First-principles data

HSE06 ΔSCF on r2SCAN+rVV10 geometries predicts that a surface As atom (bonded to 3 Ga, and to Ga of the adsorbate; 0.1 Å below the adsorbate-free surface's top heavy atom) beside intact adsorbed GaMe3 on GaAs(110) (clean surface) (adsorbed at a surface density of 0.74 × 10¹⁴ per cm²) (remark: its lab check passed, but had no case like this; its calibration, in a metal, may not carry over; at best metastable, as a reacted form is lower) has a core-level As 3d5/2 binding energy (from the vacuum level of the adsorbate-free surface, calibrated to one measured line) of 45.75 eV.